Calculated properties

SnHgCa in P6$_3$mc, (10-10) face, 12.5 Å slab by BEEF-vdW (remark: doubtful: it includes the strain energy of another functional's geometry) -> surface energy per unit area 0.74 J/m^2
ordered W$_{0.4}$Mo$_{0.6}$S$_{0.4}$Se$_{1.6}$ in Cm, two-dimensional (2D) nanosheet, 1 monolayer by r²SCAN+D3(BJ)-ATM -> calculated E$_{gap}$ 1.62 eV
ordered Si$_{0.5}$Sn$_{0.5}$ in I2$_1$3, (001) face, 14.3-Å-thick slab passivated with hydrogen by SCAN+rVV10 -> work function φ 4.39 eV
BaGaAl in P4/nmm, (100) surface, 4.4 Å film by HSE06 -> ionisation energy 2.78 eV
ordered Ta$_{0.5}$Nb$_{0.5}$W$_3$ in Cmmm, neutral W-on-Ta antisite defect, pure-element reservoirs, 32-atom supercell by PBEsol -> formation energy 0.22 eV
Ti$_2$Se in C2/m, (100) face, 13.7 Å slab by HISS -> electronic density of states near the Fermi level (within about 0.2 eV) 0.384 states/eV per atom
Ca2Pd2Cu in Immm, (100) surface, 8.5 Å film by HSE06 (remark: doubtful: it includes the strain energy of another functional's geometry) -> surface energy per unit area 0.93 J/m^2
BaOsF6 in R-3m, (11-20) surface, 3.8 Å film by PBEsol -> maximum local spin moment 1.149 μB
AlVO4 in Cmcm, (110) surface, 4.5 Å film by HSE06 -> calculated E$_{gap}$ 3.63 eV
MoTa$_2$S$_5$Se, neutral Se vacancy in a sheet, pure-element reservoirs, 36-atom supercell by GAM (remark: doubtful: it includes the strain energy of another functional's geometry) -> formation energy 1.07 eV
Sc$_3$Te$_4$ in C2/m, (110) face, 7.8 Å slab by PBEsol -> calculated E$_{gap}$ 0.00 eV
AlRu$_6$Zr$_5$ in C2/m, Hf dopant on a Zr site (site 3 of 3), 1 out of 10 by r²SCAN+SOC (remark: doubtful: it includes the strain energy of another functional's geometry) -> substitution energy -0.31 eV
KNaPdAs2 in Cmcm by r²SCAN+rVV10 -> calculated E$_{gap}$ 0.96 eV
CoNb$_2$Si$_2$ in C2/m, Pt dopant on a Co site, 1 out of 6 by HSE06 (remark: doubtful: it includes the strain energy of another functional's geometry) -> substitution energy -0.60 eV
Ca2Ge3O8 in C2/m, (110) surface, 10.3 Å film by r2SCAN -> ionisation energy 6.86 eV
HgCd$_2$SeTe$_2$ in Cmc2$_1$, (010) face, 11.7 Å slab by PBEsol+D3 (remark: doubtful: it includes the strain energy of another functional's geometry) -> surface energy per unit area 0.36 J/m^2
Pb$_2$Pd in I4/mcm, (100) face, 13.8 Å slab by r2SCAN -> average nearest-neighbour interatomic distance 2.845 Å, geometric slab thickness excluding atomic radii 12.62 Å, minimum interatomic distance 2.785 Å
ZrScLa$_2$As$_4$ in P2/m, neutral La vacancy (site 1 of 2), 32-atom host supercell by rev-vdW-DF2 -> electronic density of states near the Fermi level (within about 0.4 eV) 0.217 states/eV per atom
Nb$_2$TaCN$_2$ in P-6m2, O dopant on a N site (next to 3 Nb and 3 Ta), 1 out of 16 by r2SCAN -> lattice constant a 3.005 Å, c 16.62 Å, average distance from the dopant site to its 6 nearest neighbors 2.264 Å, per-atom volume change ΔV/V$_0$ 0.198 %
Zn$_3$AgPt$_{12}$ in P4/mmm by r²SCAN+SOC -> electronic density of states near the Fermi level (within about 0.4 eV) 0.751 states/eV per atom
AlCo$_3$Mn$_2$ in Cmmm, (010) face, 11.9 Å slab by PBEsol+DMFT -> largest long-lived d-shell local moment in the paramagnetic state 3.570 μB, largest unscreened (instantaneous) d-shell local moment 3.723 μB
Zn$_3$Se$_2$Te in P6$_3$mc by HSE06 -> lattice constant a 4.130 Å, c 20.34 Å
AuCu in R-3m, Ni substituting for Au, 1 in 16 by r²SCAN+rVV10 -> substitution energy 0.15 eV
AgZr$_4$ in I4/mmm, Au dopant on an Ag site, 1 out of 5 by OFR2 -> electronic density of states near the Fermi level (within about 0.4 eV) 1.020 states/eV per atom